HSE06 on r2SCAN geometries gives an O atom (bonded to 2 In and 1 Ga; 2.86 Å from the defect) at an O vacancy holding two H (charge +2; as one H on metal and a hydroxyl; the missing O was bonded to 3 In and 1 Zn; nearest metals Zn at 1.7 Å, In at 2.2 Å, In at 2.3 Å, In at 2.5 Å and Zn at 3.0 Å) in a-InGaZnO4 (remark: such values missed their lab check; a learned potential made the glass) a C_Q (e²qQ/h) of ¹⁷O of 6.07 MHz.